DFT results

r2SCAN+rVV10 predicts that Al2Ga3Cu3P2Se6 (space group I-43m) has a shear modulus of elasticity of 36 GPa and an E of 94 GPa. r2SCAN predicts that Ru27TaSi26 (space group Pm-3m) has an occupied Ru d-band center of -3.84 eV. r2SCAN gives Ba4CaGe (space group R-3m) a highest magnetic moment on any atom of 0.44 μ_B, a saturation magnetic polarisation Js of 0.00 T, an absolute value of the spin polarization at EF of 0.00 % and an energy of the lowest non-ferromagnetic order relative to the ferromagnetic state of -67 meV per magnetic atom. HSE06 with spin-orbit coupling gives Ga2ZnSb2Te (space group Imm2) a minimum direct gap minus fundamental gap from HSE06 with spin-orbit coupling of 0.00 eV and a HSE06 energy gap without minus with spin-orbit interaction of 0.24 eV. r2SCAN+DMFT at 600 K with a fixed double counting, paramagnetic predicts that Fe6Hf3H8 (space group I4_1/a) (double counting: fixed, bands: r2scan, kelvin: 600) has a PM-state E_gap (DMFT) of 0.0 eV, a DMFT long-time local moment along one axis in the paramagnetic state, maximum over sites of 0.81 μ_B and a max. local √⟨m_z²⟩ (DMFT) of 1.93 μ_B. r2SCAN+rVV10 predicts that Fe3Ni3Sb4 (space group P-4m2) has a formation energy from the elements of 0.0 eV atom⁻¹. r2SCAN+rVV10 predicts that TiTe (space group P6_3/mmc) has a highest magnetic moment on any atom of 1.27 μ_B, a saturation magnetic polarisation Js of 0.00 T, an absolute value of the spin polarization at EF of 0.00 % and an energy of the lowest non-ferromagnetic order relative to the ferromagnetic state of -90.8 meV per magnetic atom. r2SCAN gives W3AlN5(031) (space group Pmn2_1) a surface energy of 2.5 J/m^2.